{"compound": "Hf2Ta2S4TeSe3", "system": "sheet", "method": "MACE-MPA-0 (machine-learned potential)", "mixing energy relative to isostructural HfTaS₂Se₂ and HfTaS₂Te₂ sheets [meV atom⁻¹]": -3.822}
{"compound": "Hf₂Ta₂S₄Te₃Se", "system": "2D sheet", "method": "MACE-MPA-0 (machine-learned potential)", "mixing energy relative to isostructural HfTaS₂Se₂ and HfTaS₂Te₂ sheets [meV atom⁻¹]": -4.113}